1. trigonal Ru4PtNi (No. 156): LDA (remark: doubtful: it includes the strain energy of another functional's geometry) heat of formation 0.10 eV atom⁻¹
2. orthorhombic Pt5Cu7 (No. 65): LDA calculated VBM–CBM gap 0.00 eV
3. monoclinic Zr5NbC5 (No. 12), +0.75% uniaxial strain along [001]: r2SCAN+D3(BJ)-ATM V/N 13.8 A^3/atom
4. tetragonal VCu8 (No. 139), +4.5% uniaxial strain along [001], other dimensions held: SevenNet-0 (machine-learned potential) (remark: not the ground state) ΔE vs. the undeformed cell 11.31 meV atom⁻¹, uniaxial stress (+ tensile, − compressive) 6.288 GPa
5. rhombohedral InAl3BP5 (No. 160): GFN1-xTB (tight binding) lowest optical phonon frequency at Γ (imaginary shown as negative) 41.69 1/cm
6. monoclinic Ga2Ge2Te7 (No. 12), on the lattice of Sc2Ge2Te7: r2SCAN-L calculated VBM–CBM gap 0.00 eV
7. trigonal RhTeBr (No. 156): BEEF-vdW bulk modulus K 19 GPa
8. tetragonal CoPt2Pd2 (No. 139): r2SCAN average DOS within approximately ±0.2 eV of the Fermi level 0.914 states/eV per atom, spin polarization around the Fermi energy -56.64 %, maximum site-projected spin moment 2.287 Bohr magnetons
9. InCuTiCl6 (P312): optB86b-vdW (remark: doubtful: it includes the strain energy of another functional's geometry) heat of formation -1.30 eV atom⁻¹
10. tetragonal Cs5AuO2Te (No. 123), +1.5% uniaxial strain along [001]: SCAN+rVV10 median optical transition energy 6.016 eV
11. tetragonal FeRh4ZnCd2 (No. 123): rVV10 (remark: not the ground state) bulk modulus K 154 GPa
12. cubic LiLuRhSb (No. 216): HISS electron effective mass 0.28 m_0
13. VO2(R), -0.75% uniaxial strain along [110]: HSE06 magnetic moment 0.33 μ_B/atom
14. monoclinic TaFe2S4 (No. 8), on the lattice of VFe2S4: vdW-DF-C09 (remark: doubtful: the cells may be in different spin or electronic states, so their differences needn't come from the stated change) average DOS within approximately ±0.2 eV of the Fermi level 0.574 states/eV per atom
15. Ta4V6GeSi (P-3m1), -1% biaxial strain in the (0001) plane: SCAN average DOS within approximately ±0.4 eV of the Fermi level 0.975 states/eV per atom
16. tetragonal Sr3Al2O6 (No. 139): MS0 directionally averaged hole effective mass (harmonic mean) 1.090 m_0
17. monoclinic SrTa2As2O11 (No. 8), on the lattice of SrTa2V2O11: HSE06 calculated VBM–CBM gap 4.15 eV
18. orthorhombic V2Co3 (No. 63): PBEsol (remark: without LO-TO splitting) ω_max(Γ) 287 1/cm
19. rhombohedral PdNi3GeSi3 (No. 146): r2SCAN calculated VBM–CBM gap 0.00 eV
20. tetragonal TiGeSe (No. 129): PBEsol+DMFT maximum dynamically screened moment of a d shell in the paramagnetic state 0.103 Bohr magnetons, largest unscreened (instantaneous) d-shell local moment 1.573 Bohr magnetons, ratio of the quasiparticle effective mass to the band mass 1.145
21. rhombohedral ordered HgSe0.75Te0.25 (No. 160): Stillinger-Weber (force field) V/N 29.5 A^3/atom
22. tetragonal Ti2Mo5 (No. 139): PBEsol+DMFT maximum dynamically screened moment of a d shell in the paramagnetic state 0.113 Bohr magnetons, largest unscreened (instantaneous) d-shell local moment 1.766 Bohr magnetons, ratio of the quasiparticle effective mass to the band mass 1.114
23. Sr8SnPbO12 (R-3), +2% uniaxial strain along [11-20], other dimensions held: HSE06 calculated smallest valence-to-conduction band gap at the same k-point 3.822 eV, median optical transition energy 9.790 eV
24. triclinic C14H12N2S4 (No. 2), at 4 GPa: rVV10 (remark: without LO-TO splitting) ω_max(Γ) 3170 1/cm